Computed values

## α-cristobalite SiO₂(101) with a single-silanol density of 4.9 nm⁻², band of the umbrella of CH3 bonded to Al (2 modes per cell) at the reacting site after the step Hf-O-H* + AlMe3 → Hf-O-AlMe2* + CH4 (earlier: HfCl4 binds at O-H and loses Cl as HCl, then H2O replaces the grafted group's Cl with OH, releasing HCl (three times)), supercell cross-section 1.6 nm²
r²SCAN+rVV10 results
remark: such values missed their lab check in r2SCAN+rVV10; the product may have lower forms
lowest harmonic normal-mode frequency within the band: 1186 cm^-1
upper end of the band's harmonic frequency range: 1213 cm^-1
harmonic IR band position for out-of-plane polarization: 1206 cm^-1
harmonic vibrational frequency (E ∥ surface): 1189 cm^-1

## otherwise H-covered Si(110), band of the bend of SiH bonded to three Si (8 modes per cell) beside the reacting site before the step BCl3(g) → BCl2* + Cl* (at two bonded surface atoms (bare Si and bare Si)), 1.3 nm² cell
r²SCAN+rVV10 results
lowest harmonic normal-mode frequency within the band: 602 cm^-1
upper end of the band's harmonic frequency range: 652 cm^-1